Simulation summary

hexagonal elemental ruthenium in P6$_{3}$/mmc, no. 194, random distribution of Mn on the Ru sublattice, 12.0 per 100 host sites, ferromagnetic initial configuration by DFT-PBEsol => RMS atomic displacement from lattice sites 0.04 Å, largest principal lattice strain in any cell vs. the perfect crystal at the same volume (±2 points) 0.1 %
trigonal tantalum heminitride in P-3m1, no. 164, random distribution of O on the N sublattice, concentration 18% on the nitrogen sublattice, 6.1 per 100 sites overall by DFT-PBEsol => RMS atomic displacement from lattice sites 0.05 Å, largest principal lattice strain in any cell vs. the perfect crystal at the same volume (±2 points) 1.3 %
cubic scandium trialuminide in Pm-3m, no. 221, random distribution of Sb on the Al sublattice, concentration 4% on the aluminum sublattice, 2.9 per 100 sites overall by DFT-PBEsol => RMS atomic displacement from lattice sites 0.05 Å, largest principal lattice strain in any cell vs. the perfect crystal at the same volume (±2 points) 0.2 %
cubic iridium in Fm-3m, no. 225, random distribution of Cu on the Ir sublattice, 5.8 defects per 100 lattice sites by DFT-PBEsol => RMS atomic displacement from lattice sites 0.02 Å, largest principal lattice strain in any cell vs. the perfect crystal at the same volume (±2 points) 0.0 %